DFT results

Ru3LaAs2 (P6/mmm, no. 191) ((0001) biaxial strain, ε = -0.8%) was studied in MACE-MPA-0 (machine-learned potential), where its cell volume per atom equals 17.6 Å³/atom.
NbTaO5 (P2/m, no. 10) ((001) biaxial strain, ε = +2.4%) was studied in HSE06@PBE, where its theoretical band gap equals 4.42 eV.